Computed values

At the PBEsol+DMFT level, Mn1 N3 Sr3 (No. 63) shows a maximum long-time d-shell magnetic moment in the paramagnetic phase of 2.046 μB and a maximum short-time (τ = 0) d-shell moment of 2.489 μB.
According to PBEsol+DMFT, Ti substituting for Al (next to 8 Al and 3 Mn) in γ2-Mn5Al8 (R3m) (1 in 16) has a maximum long-time d-shell magnetic moment in the paramagnetic phase of 2.014 μB and a maximum short-time (τ = 0) d-shell moment of 2.731 μB.
At the PBEsol+DMFT level, the N$_{\mathrm{S}}$ defect (4-fold site) in Mn1 S4 Sc2 (No. 12) (1 of 16 replaced) shows a maximum long-time d-shell magnetic moment in the paramagnetic phase of 4.740 μB and a maximum short-time (τ = 0) d-shell moment of 4.769 μB.
According to PBEsol+DMFT, Fe1 Rb1 S2 (No. 12) has a maximum long-time d-shell magnetic moment in the paramagnetic phase of 3.306 μB and a maximum short-time (τ = 0) d-shell moment of 3.488 μB.